Simulation summary

W$_{2}$S$_{3}$Se (Cm)
functional: PBE0
calculated band gap: 2.02 eV

SrRuO$_{3}$ (I4/mcm), [110] axis strained uniaxially by +2.4%
functional: LDA
calculated band gap: 0.00 eV
expt.: unstrained SrRuO3 (Pnma): band gap = 0 eV (a metal, no gap)

pseudobrookite-type MgTi$_{2}$O$_{5}$
functional: WC
calculated band gap: 2.77 eV
expt.: band gap = 3.4 eV (pseudobrookite)

AgSbSn$_{2}$O$_{6}$ (R3)
functional: GGA-PBE
calculated band gap: 1.59 eV

SrSnO$_{3}$ (Pm-3m), with the lattice vectors of SrRuO$_{3}$
functional: SCAN
calculated band gap: 3.11 eV
expt.: unstrained SrSnO3 (Pnma): band gap = 4.0 eV (approximate value)

ZnSiN$_{2}$ (P3m1), [0001] axis strained uniaxially by +2%
functional: r²SCAN
calculated band gap: 0.77 eV

Ni$_{4}$GeSi$_{3}$ (Amm2)
functional: WC
calculated band gap: 0.00 eV

BaPbHf$_{2}$O$_{6}$ (Amm2)
functional: GGA-PBEsol
calculated band gap: 3.65 eV